Computed values

a-InGaZnO (In:Ga:Zn = 1:2:1), O atom (bonded to 1 In and 2 Ga; 3.87 Å from the defect) at interstitial H (charge +1; as a hydroxyl; nearest metals Zn at 2.4 Å, In at 2.6 Å, In at 2.6 Å, Ga at 2.9 Å and Ga at 3.0 Å) | HSE06 on r2SCAN geometries (remark: such values missed their lab check; a learned potential made the glass) | quadrupole coupling C_Q of ¹⁷O 5.47 MHz
amorphous InGaZnO₄, O atom (bonded to 2 In, 1 Ga and 1 Zn; 2.70 Å from the defect) at an O vacancy holding two H (charge 0; as two H on metals; the missing O was bonded to 1 In, 1 Ga and 1 Zn; nearest metals Ga at 1.8 Å, Zn at 2.2 Å, In at 2.3 Å, Zn at 2.8 Å and Ga at 3.6 Å) | HSE06 on r2SCAN geometries (remark: such values missed their lab check; a learned potential made the glass; includes a lasting rearrangement of the glass) | quadrupole coupling C_Q of ¹⁷O -3.51 MHz
a-InGaZnO (In:Ga:Zn = 2:3:1), O atom (bonded to 2 In and 1 Ga; 3.78 Å from the defect) at interstitial H (charge +1; as a hydroxyl; nearest metals Ga at 2.4 Å, In at 2.4 Å, Zn at 2.5 Å, Ga at 2.6 Å and Ga at 2.9 Å) | DFT-r2SCAN (remark: such values missed their lab check; a learned potential made the glass; the sign means little, as η is near 1) | quadrupole coupling C_Q of ¹⁷O 4.30 MHz | field-gradient asymmetry η 0.94
a-InGaZnO (In:Ga:Zn = 5:1:3), O atom (bonded to 2 In and 2 Zn; 2.91 Å from the defect) at an O vacancy holding one H (charge +1; as H on metal; the missing O was bonded to 3 In and 1 Zn; nearest metals In at 2.0 Å, In at 2.4 Å, In at 2.5 Å, Zn at 2.9 Å and In at 3.4 Å) | HSE06 on r2SCAN geometries (remark: such values missed their lab check; a learned potential made the glass; the structure isn't a minimum in HSE06) | quadrupole coupling C_Q of ¹⁷O 2.82 MHz
a-InGaZnO (In:Ga:Zn = 3:1:2), O atom (bonded to 3 In and 1 Ga; 3.06 Å from the defect) at an O vacancy holding one H (charge -1; as H on metal; the missing O was bonded to 2 In, 1 Ga and 1 Zn; nearest metals Zn at 1.9 Å, Ga at 2.0 Å, In at 2.1 Å, In at 2.4 Å and Ga at 3.4 Å) | HSE06 on r2SCAN geometries (remark: such values missed their lab check; a learned potential made the glass; it may ionize in a larger cell; metals trap two of the electrons, and in HSE06 such forms are almost never as stable as charge +1) | quadrupole coupling C_Q of ¹⁷O -1.03 MHz
amorphous In-Ga-O with In:Ga = 3:1, O atom (bonded to 4 In at 2.08 to 2.35 Å), defect-free, quenched sample 3 | LAK on r2SCAN geometries (remark: such values missed their lab check; a learned potential made the glass) | quadrupole coupling C_Q of ¹⁷O 3.86 MHz
amorphous In-Ga-O with In:Ga = 1:1, O atom (bonded to 1 In and 2 Ga; 3.37 Å from the defect) at an O vacancy (charge +2; the missing O was bonded to 1 In and 2 Ga; nearest metals Ga at 2.3 Å, Ga at 2.3 Å, Ga at 2.6 Å, Ga at 2.8 Å and In at 3.1 Å) | LAK on r2SCAN geometries (remark: such values missed their lab check; a learned potential made the glass; the sign means little, as η is near 1) | quadrupole coupling C_Q of ¹⁷O -3.65 MHz
amorphous In-Ga-Zn oxide (In:Ga:Zn = 1:3:2), O atom (bonded to 1 Ga and 2 Zn; to 1 Ga and 3 Zn without the defect; 1.80 Å from the defect) at an O vacancy holding one H (charge +1; as H on metal; the missing O was bonded to 1 In, 1 Ga and 2 Zn; nearest metals Ga at 1.8 Å, Zn at 1.9 Å, In at 2.4 Å, Zn at 2.6 Å and Ga at 3.6 Å) | DFT-r2SCAN (remark: such values missed their lab check; a learned potential made the glass) | quadrupole coupling C_Q of ¹⁷O 4.38 MHz | field-gradient asymmetry η 0.21
a-InGaZnO (In:Ga:Zn = 5:1:6), O atom (bonded to 2 In and 2 Zn; 3.09 Å from the defect) at an O vacancy (charge 0; the missing O was bonded to 2 In and 2 Zn; nearest metals In at 1.4 Å, Zn at 2.2 Å, Zn at 2.6 Å, Zn at 2.6 Å and In at 2.7 Å) | DFT-r2SCAN (remark: such values missed their lab check; a learned potential made the glass) | quadrupole coupling C_Q of ¹⁷O 2.83 MHz | field-gradient asymmetry η 0.32
a-InGaZnO (In:Ga:Zn = 1:4:1), O atom (bonded to 1 In and 2 Ga at 1.86 to 2.19 Å), defect-free, quenched sample 2 | LAK on r2SCAN geometries (remark: such values missed their lab check; a learned potential made the glass) | quadrupole coupling C_Q of ¹⁷O 6.14 MHz
amorphous In-Ga-Zn oxide (In:Ga:Zn = 1:1:2), O atom (neighbours Ga at 1.87 Å (which has 4 O), Zn at 2.12 Å (4 O), Zn at 2.12 Å (4 O), In at 2.39 Å (6 O); 3.96 Å from the defect) at an O vacancy holding one H (charge +1; as H on metal; the missing O was bonded to 2 In and 2 Zn; nearest metals In at 1.9 Å, Zn at 2.5 Å, In at 2.6 Å, Zn at 3.0 Å and Zn at 3.4 Å) | LAK on r2SCAN geometries (remark: such values missed their lab check; a learned potential made the glass) | quadrupole coupling C_Q of ¹⁷O 3.15 MHz | field-gradient asymmetry η 0.24
amorphous In-Zn-O with In:Zn = 2:1, O atom (neighbours In at 2.05 Å (which has 4 O), In at 2.16 Å (6 O), In at 2.38 Å (6 O), In at 2.41 Å (6 O); 1.82 Å from the defect) at an O vacancy (charge +2; the missing O was bonded to 3 In; nearest metals In at 2.2 Å, In at 2.4 Å, In at 2.6 Å, In at 3.2 Å and Zn at 3.3 Å) | HSE06 on r2SCAN geometries (remark: such values missed their lab check; a learned potential made the glass; the sign means little, as η is near 1) | quadrupole coupling C_Q of ¹⁷O 2.59 MHz | field-gradient asymmetry η 0.94
amorphous In-Ga-Zn oxide (In:Ga:Zn = 3:2:1), O atom (bonded to 2 In, 1 Ga and 1 Zn; 3.03 Å from the defect) at interstitial H (charge -1; as H on metal; nearest metals In at 1.9 Å, In at 2.0 Å, Ga at 2.8 Å, Ga at 3.0 Å and In at 3.5 Å) | LAK on r2SCAN geometries (remark: such values missed their lab check; a learned potential made the glass; the structure isn't a minimum in HSE06; usually not the lowest form at this charge) | quadrupole coupling C_Q of ¹⁷O -3.69 MHz
a-InGaZnO (In:Ga:Zn = 10:1:1), O atom (bonded to 3 In and 1 Zn at 1.99 to 2.24 Å), defect-free, quenched sample 4 | HSE06 on r2SCAN geometries (remark: such values missed their lab check; a learned potential made the glass) | quadrupole coupling C_Q of ¹⁷O 1.90 MHz
amorphous In2O3, O atom (bonded to 3 In at 2.06 to 2.17 Å), defect-free, quenched sample 4 | LAK on r2SCAN geometries (remark: such values missed their lab check; a learned potential made the glass) | quadrupole coupling C_Q of ¹⁷O 3.36 MHz
amorphous In-Zn-O with In:Zn = 1:3, O atom (bonded to 1 In and 3 Zn at 1.96 to 2.12 Å), defect-free, quenched sample 4 | r2SCAN with semicore states (remark: such values missed their lab check; a learned potential made the glass) | quadrupole coupling C_Q of ¹⁷O -2.91 MHz
a-InGaZnO (In:Ga:Zn = 4:2:3), O atom (bonded to 3 In and 1 Zn; 2.84 Å from the defect) at an O vacancy (charge +2; the missing O was bonded to 2 In and 1 Zn; nearest metals Zn at 2.0 Å, In at 2.4 Å, In at 2.6 Å, In at 3.1 Å and Zn at 3.1 Å) | LAK on r2SCAN geometries (remark: such values missed their lab check; a learned potential made the glass; the sign means little, as η is near 1) | quadrupole coupling C_Q of ¹⁷O -1.77 MHz
amorphous Ga-Zn-O with Ga:Zn = 1:2, O atom (bonded to 2 Ga and 2 Zn; to 2 Ga and 1 Zn without the defect; 3.73 Å from the defect) at interstitial H (charge +1; as a hydroxyl; nearest metals Zn at 2.5 Å, Zn at 2.5 Å, Zn at 2.5 Å, Zn at 2.9 Å and Ga at 2.9 Å) | HSE06 on r2SCAN geometries (remark: such values missed their lab check; a learned potential made the glass; the sign means little, as η is near 1) | quadrupole coupling C_Q of ¹⁷O -1.75 MHz
a-InGaZnO (In:Ga:Zn = 1:3:6), O atom (bonded to 1 In, 2 Ga and 1 Zn; 3.19 Å from the defect) at interstitial H (charge +1; as a hydroxyl; nearest metals Zn at 2.5 Å, Zn at 2.7 Å, In at 2.7 Å, Zn at 2.7 Å and Ga at 2.8 Å) | HSE06 on r2SCAN geometries (remark: such values missed their lab check; a learned potential made the glass; includes a lasting rearrangement of the glass) | quadrupole coupling C_Q of ¹⁷O 2.63 MHz
amorphous Ga-Zn-O with Ga:Zn = 5:1, O atom (bonded to 2 Ga and 1 Zn at 1.81 to 1.99 Å), defect-free, quenched sample 2 | LAK on r2SCAN geometries (remark: such values missed their lab check; a learned potential made the glass) | quadrupole coupling C_Q of ¹⁷O 5.27 MHz
amorphous In-Ga-Zn oxide (In:Ga:Zn = 4:1:1), O atom (neighbours Ga at 1.93 Å (which has 5 O), In at 2.12 Å (6 O), In at 2.27 Å (6 O), In at 2.58 Å (6 O); 2.44 Å from the defect) at interstitial H (charge -1; as H on metal; nearest metals In at 1.9 Å, In at 2.2 Å, In at 2.5 Å, In at 2.6 Å and Zn at 3.2 Å) | LAK on r2SCAN geometries (remark: such values missed their lab check; a learned potential made the glass; usually not the lowest form at this charge; includes a lasting rearrangement of the glass) | quadrupole coupling C_Q of ¹⁷O -2.23 MHz | field-gradient asymmetry η 0.43
amorphous In-Ga-Zn oxide (In:Ga:Zn = 3:1:1), O atom (bonded to 3 In and 1 Ga; 2.99 Å from the defect) at an O vacancy (charge +2; the missing O was bonded to 2 In and 2 Zn; nearest metals Zn at 2.2 Å, Zn at 2.7 Å, In at 2.9 Å, Ga at 3.1 Å and Ga at 3.1 Å) | LAK on r2SCAN geometries (remark: such values missed their lab check; a learned potential made the glass) | quadrupole coupling C_Q of ¹⁷O -2.32 MHz
amorphous In-Zn-O with In:Zn = 1:1, O atom (bonded to 2 In and 2 Zn; 3.48 Å from the defect) at interstitial H (charge -1; as a hydroxyl; nearest metals In at 2.7 Å, In at 2.7 Å, In at 2.9 Å, In at 3.1 Å and Zn at 3.1 Å) | DFT-r2SCAN (remark: such values missed their lab check; a learned potential made the glass; it may ionize in a larger cell; metals trap two of the electrons, and in HSE06 such forms are almost never as stable as charge +1; includes a lasting rearrangement of the glass) | quadrupole coupling C_Q of ¹⁷O -3.39 MHz | field-gradient asymmetry η 0.61
amorphous In-Zn oxide (In:Zn = 5:1), O atom (bonded to 3 In; 3.38 Å from the defect) at an O vacancy (charge 0; the missing O was bonded to 3 In; nearest metals In at 1.9 Å, In at 2.5 Å, In at 2.5 Å, In at 3.1 Å and In at 3.3 Å) | LAK on r2SCAN geometries (remark: such values missed their lab check; a learned potential made the glass; it may ionize in a larger cell) | quadrupole coupling C_Q of ¹⁷O 7.52 MHz